Simulation summary

## bare Si0.5Ge0.5(100), with buckled dimers (p(2×2)), surface Ge atom (bonded to 2 Si and Ge, and to Zr of the adsorbate; 0.2 Å below the adsorbate-free surface's top heavy atom; one of 2 alike) beside intact adsorbed ZrCl4, coverage 0.82 per nm²
r2SCAN ΔSCF on r2SCAN+rVV10 geometries results
remark: its lab check passed, but had no case like this; one random arrangement of the alloy; a 3p hole stands in for the 3d one
Ge 3d5/2 core ionization energy (relative to the vacuum level of the surface with no adsorbate, calibrated using one experimental peak): 33.46 eV
Ge 3d5/2 binding energy shift relative to the substrate peak: -0.46 eV
initial-state component of the Ge 3d5/2 binding energy shift with respect to the substrate line: -0.44 eV
final-state contribution to the Ge 3d5/2 core-level shift relative to the substrate peak: -0.02 eV

## bare Ge(100) slab with p(2×2) dimer buckling, surface Ge atom (bonded to H and 3 Ge; 0.5 Å below the adsorbate-free surface's top heavy atom; one of 2 alike) beside the adsorbed product of the step H2 → H* + H* (H2 dissociates at a bond to H), coverage 0.78 × 10¹⁴ cm⁻²
r2SCAN ΔSCF on r2SCAN+rVV10 geometries results
remark: a 3p hole stands in for the 3d one; the product may have lower forms
Ge 3d5/2 core ionization energy (relative to the vacuum level of the surface with no adsorbate, calibrated using one experimental peak): 33.82 eV
Ge 3d5/2 binding energy shift relative to the substrate peak: 0.02 eV
initial-state component of the Ge 3d5/2 binding energy shift with respect to the substrate line: -0.19 eV
final-state contribution to the Ge 3d5/2 core-level shift relative to the substrate peak: 0.21 eV

## am-SiO₂ with a surface OH concentration of 4.1 per nm², Ge atom (in GeI2; bonded to 2 I, and to 2 O of the surface) of the adsorbed product of the step O-H* + O-GeI3* → (O)2GeI2* + HI (earlier: GeI4 binds at O-H and loses I as HI), coverage 0.69 × 10¹⁴ cm⁻²
r2SCAN ΔSCF on r2SCAN+rVV10 geometries results
remark: its lab check passed, but had no case like this; one small patch, and a learned potential made the glass; the surface is metastable, as it has a lower form; a 3p hole stands in for the 3d one; the product may have lower forms
Ge 3d5/2 core ionization energy (relative to the vacuum level of the surface with no adsorbate, calibrated using one experimental peak): 38.27 eV